Simulation summary

With r2SCAN, we obtain for Cl at the Σ3 (112)[1-10] twin (coherent, symmetric tilt) in bcc W (substituting for W, 1.36 solute atoms per nm²) a shortest Cl-W distance of 2.38 Å, a Bader charge of the Cl solute of -0.79 e and an expansion normal to the boundary, relative to the clean one of 0.01 Å.